Simulation summary

formula & space group & theory & remark & most negative phonon frequency [1/cm] & highest lattice vibrational frequency [1/cm] \\
\hline
monoclinic vaterite (CaCO$_3$) & C2/c & r²SCAN & has imaginary modes & -62 & 1573 \\